When the tungsten-hydrogen pair (W$_{\mathrm{Hf}}$–H$_{\mathrm{i}}$) in m-HfO$_2$ (total magnetic moment 0 μB for q = +3 and 1 μB for q = +2) is calculated with HISS (remark: the pair isn't bound at some charges; such values missed their lab check), the 0 K emission peak width (FWHM) for capture of a CBM electron by the +3 charge state is 0.58 eV.

We ran BEEF-vdW on rescaled rev-vdW-DF2 geometries on inward hopping of O at the Pt (111) facet (O coverage 10.6 nm⁻² (5 per cell), least strongly bound atom, lowest-energy subsurface site at depth ≤ 2.15 Å → lowest-energy site at depth 2.15–4.3 Å, others stay on the surface) (remark: not checked against measurements; the layer reconstructs the surface, and other reconstructions may be lower; the saddle leads to a state with a displaced host atom) and found that its overall energy barrier without zero-point correction is 0.96 eV.

When the aluminum-nitrogen pair (Al$_{\mathrm{La}}$–N$_{\mathrm{O}}$) in hexagonal La$_2$O$_3$ (space group P$\bar{3}$m1) (charge +2, spin 1/2, on the O site with 4 La at a mean 2.39 Å, about C1 symmetry, nucleus: La with 7 O at 2.32 to 2.78 Å, 3.54 Å from the atom with the most spin) is calculated with HSE06, the ∫(ρ↑ − ρ↓) dV over the atom's Voronoi cell is 0.004 electrons, the p-projected spin magnetization within the atom's PAW sphere is 0.001 electrons, the d contribution to the site's PAW-sphere spin magnetisation is 0.001 electrons and the f component of the site's PAW-sphere spin magnetisation is 0.001 electrons.

We ran ωB97M-V/SMD//B3LYP-D4 on the aqueous cleavage of the Ge-Si bond of GeH2(SiH3)-SiH3 (a cluster model of SiGe) by F⁻ (1 further explicit water, etchant at 1 mol/L, direct path with no adduct) (remark: this method missed its lab check; the change with temperature is unreliable; with so few waters the barrier may be far off; ωB97M-V's barriers for Ge and SiGe are far above those from measured etch rates) and found that its maximum Gibbs energy rise from the reactants or any minimum to a later transition state at 80 °C is 141.3 kJ/mol and its log10 of the per-bond transition state theory rate in s⁻¹ at 80 °C in 1 M etchant is -8.0.

When CH2 adsorbed on Ru(0001) precovered with 11.8 O per nm² (1.02 nm² cell) is calculated with rev-vdW-DF2 (remark: this method missed its lab check on clean surfaces), the formation energy relative to CH$_4$(g) and H$_2$(g) is 1.31 eV and the adsorption energy relative to that on the clean surface (positive = destabilized) is 0.90 eV.

When an O atom (bonded to 1 In and 2 Zn; 3.42 Å from the defect) at interstitial H (charge +1; as a hydroxyl; nearest metals Zn at 2.4 Å, Zn at 2.5 Å, Zn at 2.5 Å, Zn at 2.7 Å and In at 3.2 Å) in amorphous indium gallium zinc oxide with an atomic ratio of In:Ga:Zn = 1:1:4 is calculated with HSE06 on r2SCAN geometries (remark: such values missed their lab check; a learned potential made the glass), the ¹⁷O quadrupolar coupling constant C_Q is 5.58 MHz.

We ran r2SCAN-D4/SMD//B3LYP-D4 on Ge-Si bond oxidation in an aqueous medium with H$_2$O$_2$ as the oxidizing agent (SiGe represented by a GeH$_2$(SiH$_3$)-SiH$_3$ cluster) (concerted oxidation pathway, an alternative to the lowest one located, 6 additional explicit waters, etchant concentration 1 mol/L) (remark: this method missed its lab check; ωB97M-V's barriers for Ge and SiGe are far above those from measured etch rates) and found that its maximum Gibbs energy rise from the reactants or any minimum to a later transition state at 25 °C is 78.1 kJ/mol.

We ran r2SCAN ΔSCF on r2SCAN+rVV10 geometries on a surface Zn atom (bonded to 3 O and 2 F; 1.4 Å below the adsorbate-free surface's top heavy atom) beside intact adsorbed EtSH on fluorinated wurtzite ZnO(10$\bar{1}$0) (F coverage 11.9 nm⁻²) (areal coverage of 0.75 per square nanometer) (remark: its lab check passed, but had no case like this; the surface is metastable, as it has a lower form; a bond of the surface opens) and found that its Zn 2p3/2 binding energy shift relative to the substrate peak is 0.13 eV, its ΔBE_initial(Zn 2p3/2) vs. substrate peak is -0.55 eV and its Zn 2p3/2 core-level shift from the substrate line (final-state part only) is 0.68 eV.